{"formula": "Co1 Mo4 Ru1", "sg": "No. 166", "case": "at a pressure of 6 GPa", "xc": "DFT (r2SCAN)", "near-Fermi-level density of states (DOS, window half-width ≈ 0.2 eV) [states/eV per atom]": 1.176}
{"formula": "Mo1 S3 Se1 V1", "case": "atomically thin sheet, constrained to the WMoS₃Se lattice", "xc": "DFT (PBEsol)", "near-Fermi-level density of states (DOS, window half-width ≈ 0.2 eV) [states/eV per atom]": 0.596}